{"compound": "clean Co(0001)", "system": "bis(ethylcyclopentadienyl)ruthenium adsorbed on a full inhibitor layer of ethanol (bound by EtOH → C2H5O* + ½ H2; 5.4 per nm²), 1.47 nm² supercell, gas pressure 10 Pa", "method": "transition-state theory on optB88-vdW//r2SCAN+rVV10", "remark": "not checked against measurements; with estimated vibrations", "base-10 logarithm of the equilibrium fractional coverage of the intact adsorbate at 250 °C, without reactions": -7.6}
{"compound": "formation of PtH(OH)Cl2(CO)2 from PtCl2(CO)2 and H2O by gas-phase oxidative addition", "method": "PBE0-D3(BJ)//ωB97X-D3(BJ)", "remark": "the same calculation in ωB97M-V missed its lab check on transition metals' reaction enthalpies", "ΔH_r(T = 298 K) [kJ/mol]": 201.8}
{"compound": "TaAs", "space_group": "I41md", "system": "free-standing 1.72 nm thick (100) film, 10 atomic layers, 300 K, current along [001]", "method": "PBEsol + non-self-consistent spin-orbit coupling on rescaled r2SCAN geometries", "remark": "not checked against measurements", "conductance per unit width in the ballistic limit [G₀/nm]": 1.76, "specific ballistic conductance G_b/A [×10¹⁵ S/m²]": 0.0796, "ratio of ballistic conductance per cross-sectional area to that of the bulk": 4.08, "electrical conductivity normalized to the bulk value for the same constant relaxation time": 2.08}
{"compound": "potassium rhodium phosphide KRh2P2", "space_group": "I4/mmm, no. 139", "system": "r2SCAN lattice parameters and atomic positions", "method": "r²SCAN", "Fermi velocity averaged over the Fermi surface [×10⁵ m/s]": 6.09}
{"compound": "InMe3 adsorbed on fluorinated monoclinic ZrO2(-111), with 18.0 F per nm²", "system": "coverage 0.75 per nm², intact", "method": "r2SCAN+rVV10", "remark": "partly dissociated, with a bond stretched by over 18%; the surface is metastable, as it has a lower form; at best metastable, as a reacted form is lower in r2SCAN+rVV10; a bond of the surface opens", "deformation energy of the surface [eV]": 1.65, "adsorbate distortion energy [eV]": 2.21, "interaction energy (E_int) of the distorted fragments, adsorbate and surface [eV]": -4.66, "nonlocal correlation contribution to the adsorption energy (dispersion) [eV]": -0.40}
{"compound": "HfCp2Cl2 adsorbed on α-cristobalite SiO2(101) with 2.4 OSiMe3 and 2.4 OH per nm²", "system": "molecular adsorbate, areal density 0.61 nm⁻²", "method": "RPBE-D3//r2SCAN+rVV10", "remark": "not checked against measurements; distant slab atoms move, so it may depend on the cell's size; one of several forms of this termination", "adsorption energy (negative if bound) [eV]": -0.51}
{"compound": "palladium silicide Pd2Si", "space_group": "P-62m, no. 189", "system": "Pd randomly substituted for Si, defect-to-lattice-site ratio 3.2:100, corresponding to 10% of the silicon positions", "method": "PBEsol", "remark": "many defects may have changed form on relaxing", "shortest Si–Si distance [angstrom]": 3.05, "shortest Si–Pd distance [angstrom]": 2.28, "shortest Pd–Pd distance [angstrom]": 2.53}
{"compound": "scandium ruthenium carbide ScRu3C", "space_group": "Pm-3m, no. 221", "system": "J ⟂ [100] within the (001) surface plane, single crystal, Fuchs-Sondheimer-type diffuse surfaces with p = 0", "method": "r2SCAN + a Boltzmann size-effect model", "remark": "not checked against measurements; its bulk resistivity comes from a calculation that missed its lab check", "resistivity at 295 K for a film thickness of 5 nm [uOhm cm]": 31.0, "resistivity at 295 K for a film thickness of 10 nm [uOhm cm]": 22.0, "resistivity at 295 K for a film thickness of 20 nm [uOhm cm]": 17.2}